DFT results

bare Ni(111), ordered monolayer of the carboxylic acid C12H25NO2 (R-COOH → RCOO* + ½ H2, R = 11-aminoundecyl), 3.85 molecules per nm², 1 per cell; optB88-vdW on rev-vdW-DF2 geometries (remark: this kind of calculation missed its lab check; such changes were mostly too negative; noisy by about 0.05 eV); Φ_coated − Φ_uncoated: -1.91 eV
4H-SiC(0001):OH, with a 1:1 ratio of OH to top-layer Si atoms, ordered monolayer of the aminosilane C12H29NSi (O-H* + R-SiMe2(NMe2) → O-SiMe2R* + HNMe2, R = octyl), molecular coverage 2.04 nm⁻², 1 per periodic cell; rev-vdW-DF2 (remark: this kind of calculation missed its lab check; on the hexagonally stacked one of this polytype's two terraces; such changes were mostly too negative; the uncoated slab has two close forms, which differ in work function); ΔWF upon coating (vacuum-level offset, band bending not included): 0.05 eV
(111) face of bare iridium, ordered monolayer of the thiol C12H10S (R-SH → RS* + ½ H2, R = biphenyl-4-yl), molecular coverage 3.93 nm⁻², 2 per periodic cell; BEEF-vdW on rev-vdW-DF2 geometries (remark: this kind of calculation missed its lab check; such changes were mostly too negative); Φ_coated − Φ_uncoated: -1.82 eV
bare (11̄02)-oriented α-Al₂O₃ substrate, ordered monolayer of the alcohol C12H26O (R-OH → RO* + H*, R = dodecyl, H* on a surface anion), molecular coverage 2.74 nm⁻², 2 per periodic cell; r²SCAN+rVV10 on rev-vdW-DF2 geometries (remark: this kind of calculation missed its lab check; such changes were mostly too negative); ΔWF upon coating (vacuum-level offset, band bending not included): -0.65 eV